Simulation summary

At the r2SCAN+rVV10 level, Cs5Bi2At (space group I4/mcm) shows a mean Bader charge (Cs) of 0.68 e, a mean Bader charge (Bi) of -1.28 e and a mean Bader charge (At) of -0.82 e. According to r2SCAN+U, Ba2CaV2Si4O14 (space group P1) has an electron mass (along a) of 3.8 m_e. According to HSE, Cs2SrZn2S4 (space group C2/m) has a calculated band gap of 3.49 eV. According to r2SCAN+rVV10 shifted to the HSE06 gap, tetrafluorophosphorane (space group P21/c) has a refractive index at 589 nm (at 4° from c) of 1.39, a refractive index at 589 nm (along b) of 1.40 and a refractive index at 589 nm (nearly perpendicular to the bc plane) of 1.41. At the r2SCAN+rVV10 level, Na3LaSc2Se6 (space group C2/m) shows a mean Bader charge (Na) of 0.86 e, a mean Bader charge (La) of 1.83 e, a mean Bader charge (Sc) of 1.83 e and a mean Bader charge (Se) of -1.34 e. At the r²SCAN level, YMnRuSi2 (space group I-4m2) shows an elastic constant (C11) of 241 GPa, an elastic constant (C12) of 102 GPa, an elastic constant (C13) of 91.9 GPa, an elastic constant (C33) of 239 GPa, an elastic constant (C44) of 100 GPa and an elastic constant (C66) of 101 GPa. At the r2SCAN+rVV10 level, TlNdMgCl6 (space group P-31c) shows a distance to the next valence band of 0.43 eV. At the HSE level, Tb2S3 (space group Pnma) (remark: 4f levels left out) shows a calculated band gap of 1.32 eV. According to r²SCAN, Hf2N (space group I41/amd) has a unscreened plasma energy of free electrons of 3.67 eV, a least unscreened plasma energy over polarisations of 3.46 eV, a lowest plasmon of 8.93 eV, a plasmonic quality −ε1/ε2 at 633 nm of 0.10, a sunlight absorbed by an opaque piece of 45 % and a daylight through a 10 nm film of 27 %. At the r²SCAN level, La4ZnAl (space group C2/m) shows a nearest neighbours (La–Zn) of 3.22 Å and a nearest neighbours (La–Al) of 3.27 Å. At the r2SCAN+rVV10 level, TaRh2Te6 (space group C2/m) shows an interband ε2 (0.5 eV) of 56, an interband ε2 (0.75 eV) of 37, an interband ε2 (1 eV) of 26, an interband ε2 (1.25 eV) of 22, an interband ε2 (1.5 eV) of 19 and an interband ε2 (2 eV) of 17. At the r²SCAN level, Co2NiIr (space group I-4m2) shows a states at the Fermi level of 0.68 per eV per atom.